Relaxed structures from a DFT study of F on As's site in Al4Sb3As (P-43m)

They can include metastable forms and reference structures, such as a clean host or a free molecule. Learned potentials proposed many of the starting structures, and made any amorphous part.

A periodic cell (Al24As5FSb18, charge -2), relaxed in HSE06 with forces of up to 0.19 eV/Å left:
48
Lattice="-6.0351 -6.0351 6.0351 -6.0351 6.0351 6.0351 -6.0351 0 -12.0703" pbc="T T T"
Al -7.302 -1.354 -10.4
Sb -9.045 0.01 -8.953
Al -7.339 1.481 -7.532
Al -10.512 -1.479 -7.366
As -12.031 -0.012 -6.003
As -5.982 -0.041 -6.033
Sb -8.911 2.917 -6.007
Sb -9.206 -3.196 -5.829
Al -7.523 -1.516 -4.665
Al -10.573 1.443 -4.554
Al -4.555 1.43 -4.582
Al -13.399 -1.475 -4.484
Sb -11.864 -3.222 -3.217
Sb -6.023 -3 -3.012
Sb -9.019 -0.051 -2.996
Sb -14.998 0.022 -3.031
Sb -2.964 0.02 -2.965
Sb -12.018 2.923 -2.887
Al -10.704 -1.525 -1.527
Al -10.519 4.574 -1.451
Al -4.526 -1.471 -1.39
Al -7.464 1.452 -1.441
Al -13.566 1.494 -1.33
Al -16.414 -1.321 -1.239
Sb -9.066 -3 -0.028
As -12.072 -0.037 0.021
As -5.983 0.048 0.012
Sb -8.987 3.022 0.068
Al -17.412 0.135 0.729
Al -7.478 -1.399 1.402
Al -13.523 -1.459 1.513
Al -10.614 1.431 1.459
Al -4.555 1.484 1.543
Al -7.394 4.593 1.519
Sb -15.273 0.04 2.817
Sb -5.953 -2.884 2.95
Sb -12.025 -3.019 3.041
Sb -9.003 0.04 3.057
Sb -5.9 3.134 3.171
Al -7.617 -4.218 4.46
Al -13.641 1.436 4.46
Al -10.65 -1.374 4.609
Al -7.413 1.508 4.645
F -6.422 -4.818 5.658
As -12.121 0.075 6.017
Sb -9.121 -2.871 6.123
Sb -8.92 3.106 6.154
Al -10.572 1.469 7.478

A periodic cell (Al24As5FSb18, charge +2), relaxed in DD-RSH-CAM with forces of up to 0.31 eV/Å left:
48
Lattice="-6.0351 -6.0351 6.0351 -6.0351 6.0351 6.0351 -6.0351 0 -12.0703" pbc="T T T"
Al -7.427 1.361 -7.487
Sb -8.945 -2.944 -6.152
As -5.963 -0.007 -6.042
Sb -8.943 2.953 -6.001
Al -7.442 -1.404 -4.607
Al -10.637 1.456 -4.605
Al -4.571 1.476 -4.581
Al -10.087 -4.113 -4.15
Sb -12.098 3.186 -3.222
Sb -9.055 0.009 -3.052
Sb -14.983 0.06 -3.101
Sb -12.102 -2.983 -2.986
Sb -3.088 -0.066 -3.019
Sb -6.048 3.007 -3.022
Al -4.678 -1.492 -1.465
Al -13.405 1.512 -1.543
Al -10.637 4.559 -1.482
Al -10.576 -1.429 -1.439
Al -7.49 1.419 -1.442
Sb -9.035 -3.029 0
As -6.079 -0.063 0.034
F -1.112 -0.021 -0.001
As -12.011 0.062 -0.05
Sb -9.054 3.015 -0.032
Al -1.661 -1.31 1.284
Al -13.422 -1.409 1.387
Al -7.526 4.624 1.402
Al -7.486 -1.545 1.537
Al -4.687 1.436 1.457
Al -10.591 1.471 1.456
Sb -9.058 -0.023 3.021
Sb -3.083 0.032 3.023
Sb -12.116 2.99 2.988
Sb -6.176 2.997 3.001
Sb -14.992 -0.08 3.055
Sb -6.126 -3.206 3.198
Al -4.637 -1.489 4.549
Al -10.629 -1.466 4.573
Al -13.48 1.437 4.622
Al -7.536 1.409 4.63
Al -7.699 -4.777 4.764
As -12.049 -0.015 6.046
As -6.005 0.001 6
Sb -9.145 2.987 6.014
Sb -9.116 -3.023 6.099
Al -7.432 -1.452 7.406
Al -10.686 1.442 7.526
Al -10.13 -1.937 10.117

A periodic cell (Al24As5FSb18), relaxed in DD-RSH-CAM with forces of up to 0.37 eV/Å left:
48
Lattice="-6.0351 -6.0351 6.0351 -6.0351 6.0351 6.0351 -6.0351 0 -12.0703" pbc="T T T"
Al -7.392 1.455 -7.607
Al -10.651 -1.525 -7.443
Sb -8.951 -3.049 -6.102
As -6.006 -0.008 -6.103
Sb -8.924 3.021 -6.112
As -12.056 -0.002 -6.035
Al -10.419 -5.002 -5.028
Al -10.555 1.496 -4.675
Al -13.421 -1.52 -4.569
Al -7.454 -1.447 -4.632
Al -4.594 1.443 -4.629
Sb -11.873 -3.279 -3.307
Sb -12.025 3.22 -3.266
Sb -9.035 0.008 -3.068
Sb -3.111 -0.066 -3.04
Sb -14.97 -0.028 -3.014
Al -10.594 -1.564 -1.604
Al -13.389 1.562 -1.623
Al -10.557 4.615 -1.529
Al -4.671 -1.47 -1.42
Al -7.474 1.421 -1.429
Al -16.472 -1.048 -1.051
As -12.006 -0.016 -0.144
Sb -9.037 -3.028 -0.02
F -1.353 -0.012 0.015
Sb -9.034 3.03 -0.015
As -6.053 0.006 0.114
Al -1.709 -1.319 1.319
Al -13.403 -1.476 1.403
Al -10.589 1.41 1.388
Al -7.486 -1.538 1.545
Al -7.463 4.553 1.515
Al -4.699 1.574 1.627
Sb -12.021 -3.041 3.032
Sb -14.973 -0.018 2.957
Sb -9.025 0.019 3.043
Sb -12.068 2.989 2.974
Sb -3.119 0.022 3.075
Sb -6.119 -3.21 3.21
Sb -5.959 3.277 3.307
Al -10.623 -1.426 4.606
Al -13.491 1.444 4.579
Al -7.457 1.502 4.615
Al -7.778 -4.726 4.75
Sb -9.169 2.954 6.05
Sb -9.14 -2.978 6.145
As -12.09 -0.015 6.075
Al -10.646 1.37 7.587

A periodic cell (Al24As5FSb18, charge -1, net moment 1 μB), relaxed in DD-RSH-CAM:
48
Lattice="-6.0351 -6.0351 6.0351 -6.0351 6.0351 6.0351 -6.0351 0 -12.0703" pbc="T T T"
Sb -9.004 -0.034 -9.012
Al -7.404 1.435 -7.5
Al -10.56 -1.486 -7.433
As -6.032 -0.083 -6.016
As -12.046 -0.025 -6.016
Sb -8.952 2.95 -5.99
Sb -9.215 -3.236 -5.942
Al -11.13 -5.325 -5.158
Al -7.551 -1.572 -4.604
Al -10.584 1.415 -4.566
Al -4.582 1.395 -4.564
Al -13.458 -1.488 -4.524
Al -13.256 4.697 -4.478
Sb -11.963 -3.262 -3.217
Sb -9.028 -0.051 -2.997
Sb -15.047 -0.027 -2.989
Sb -2.954 0.02 -2.954
Sb -11.993 2.966 -2.932
Al -10.66 -1.574 -1.549
Al -4.526 -1.459 -1.39
Al -7.459 1.448 -1.442
Al -13.531 1.451 -1.403
Al -10.518 4.583 -1.432
Al -16.521 -1.299 -1.147
Sb -9.078 -3.042 -0.008
As -12.055 -0.067 -0.026
As -5.994 0.044 0.02
Sb -8.982 3.018 0.063
Al -7.502 -1.402 1.392
Al -10.607 1.416 1.433
Al -13.507 -1.451 1.506
Al -7.397 4.59 1.527
Al -4.563 1.48 1.556
Sb -5.984 -2.908 2.92
Sb -15.199 0.044 2.89
Sb -12.034 -3.02 3.036
Sb -9.015 0.032 3.045
Sb -12.036 3.006 3.035
Sb -5.915 3.135 3.195
Al -7.585 -4.244 4.495
Al -13.587 1.431 4.519
Al -10.658 -1.378 4.598
Al -7.432 1.49 4.632
F -6.4 -4.772 5.665
As -12.093 0.058 6.045
Sb -9.148 -2.898 6.103
Sb -8.909 3.108 6.14
Al -10.553 1.464 7.489

A periodic cell (Al24As5FSb18, charge -2), relaxed in DD-RSH-CAM with forces of up to 0.14 eV/Å left:
48
Lattice="-6.0351 -6.0351 6.0351 -6.0351 6.0351 6.0351 -6.0351 0 -12.0703" pbc="T T T"
Al -7.313 -1.359 -10.407
Sb -9.037 0.01 -8.948
Al -7.336 1.48 -7.521
Al -10.519 -1.47 -7.369
As -12.031 0 -6.004
As -5.98 -0.046 -6.031
Sb -8.91 2.925 -6.005
Sb -9.202 -3.187 -5.844
Al -7.522 -1.509 -4.653
Al -10.575 1.448 -4.552
Al -4.562 1.43 -4.575
Al -13.398 -1.465 -4.488
Sb -11.876 -3.206 -3.2
Sb -6.016 -2.996 -3.007
Sb -14.997 0.025 -3.034
Sb -9.019 -0.036 -2.987
Sb -2.959 0.025 -2.963
Sb -12.019 2.933 -2.888
Al -10.703 -1.514 -1.516
Al -4.525 -1.462 -1.388
Al -7.454 1.453 -1.44
Al -10.514 4.574 -1.448
Al -16.412 -1.343 -1.27
Al -13.559 1.493 -1.331
Sb -9.068 -3.001 -0.017
As -12.072 -0.034 0.028
As -5.985 0.045 0.017
Sb -8.978 3.021 0.065
Al -17.431 0.101 0.678
Al -7.476 -1.4 1.411
Al -13.523 -1.452 1.52
Al -10.613 1.439 1.456
Al -4.551 1.473 1.542
Al -7.395 4.596 1.517
Sb -15.287 0.043 2.811
Sb -12.022 -3.008 3.05
Sb -5.953 -2.894 2.955
Sb -9.005 0.047 3.053
Sb -5.906 3.121 3.157
Al -7.594 -4.242 4.483
Al -13.646 1.442 4.458
Al -10.64 -1.374 4.615
Al -7.418 1.507 4.645
F -6.418 -4.845 5.645
As -12.127 0.072 6.01
Sb -9.111 -2.882 6.13
Sb -8.93 3.101 6.152
Al -10.579 1.464 7.472

A periodic cell (Al24As5FSb18, charge +1, net moment 1 μB), relaxed in HSE06 with forces of up to 0.24 eV/Å left:
48
Lattice="-6.0351 -6.0351 6.0351 -6.0351 6.0351 6.0351 -6.0351 0 -12.0703" pbc="T T T"
Al -7.444 1.371 -7.506
Sb -8.935 -2.958 -6.159
As -5.967 -0.008 -6.061
Sb -8.964 2.98 -6.076
Al -7.44 -1.41 -4.617
Al -10.595 1.475 -4.633
Al -4.569 1.464 -4.593
Al -10.121 -4.206 -4.234
Sb -12.08 3.178 -3.232
Sb -15.001 -0.014 -3.066
Sb -9.052 0.004 -3.053
Sb -12.079 -3.017 -3.02
Sb -3.077 -0.072 -3.042
Sb -6.032 3.006 -3.025
Al -13.421 1.499 -1.593
Al -16.515 -1.522 -1.534
Al -4.659 -1.496 -1.471
Al -10.58 -1.445 -1.454
Al -10.623 4.561 -1.495
Al -7.475 1.409 -1.447
As -12.023 0.048 -0.067
Sb -9.027 -3.037 -0.008
As -6.057 -0.061 0.036
F -1.222 -0.002 0.025
Sb -9.049 3.006 -0.042
Al -1.646 -1.319 1.267
Al -13.436 -1.454 1.366
Al -10.589 1.449 1.434
Al -7.497 4.573 1.428
Al -7.471 -1.55 1.53
Al -4.661 1.451 1.48
Sb -14.966 -0.085 3.049
Sb -9.048 -0.026 3.012
Sb -3.081 0 3.023
Sb -12.101 2.985 2.976
Sb -6.079 3.033 3.04
Sb -6.107 -3.213 3.181
Al -10.618 -1.464 4.578
Al -4.642 -1.492 4.564
Al -13.461 1.429 4.621
Al -7.506 1.435 4.588
Al -7.686 -4.782 4.748
As -6.007 0.012 6.001
Sb -9.136 2.97 6.008
Sb -9.101 -3.024 6.091
As -12.045 -0.026 6.062
Al -7.434 -1.452 7.417
Al -10.636 1.413 7.544

A periodic cell (Al24As5FSb18, charge +1, net moment 1 μB), relaxed in DD-RSH-CAM:
48
Lattice="-6.0351 -6.0351 6.0351 -6.0351 6.0351 6.0351 -6.0351 0 -12.0703" pbc="T T T"
Al -7.445 1.377 -7.508
Sb -8.939 -2.963 -6.165
As -5.972 -0.01 -6.061
Sb -8.96 2.982 -6.062
Al -7.445 -1.418 -4.615
Al -10.6 1.475 -4.632
Al -4.569 1.456 -4.591
Al -10.176 -4.276 -4.307
Sb -12.077 3.186 -3.236
Sb -14.999 -0.001 -3.068
Sb -9.053 0.004 -3.056
Sb -12.075 -3.032 -3.038
Sb -3.073 -0.069 -3.027
Sb -6.026 3 -3.02
Al -13.415 1.505 -1.593
Al -16.494 -1.504 -1.518
Al -10.582 -1.456 -1.468
Al -4.664 -1.493 -1.464
Al -10.621 4.557 -1.491
Al -7.476 1.406 -1.446
As -12.023 0.043 -0.072
Sb -9.033 -3.041 -0.011
As -6.058 -0.055 0.047
F -1.201 -0.004 0.022
Sb -9.044 3.003 -0.034
Al -1.634 -1.304 1.263
Al -13.428 -1.455 1.376
Al -10.59 1.443 1.433
Al -7.496 4.58 1.435
Al -7.477 -1.552 1.528
Al -4.666 1.464 1.488
Sb -14.975 -0.089 3.043
Sb -9.041 -0.02 3.015
Sb -3.079 0.004 3.019
Sb -12.101 2.982 2.977
Sb -6.075 3.057 3.06
Sb -6.116 -3.215 3.185
Al -10.617 -1.459 4.578
Al -4.639 -1.493 4.554
Al -13.469 1.428 4.615
Al -7.501 1.444 4.594
Al -7.678 -4.784 4.764
As -6.006 0.008 5.999
Sb -9.13 2.981 6.014
Sb -9.103 -3.022 6.089
As -12.046 -0.023 6.062
Al -7.435 -1.454 7.419
Al -10.643 1.421 7.542
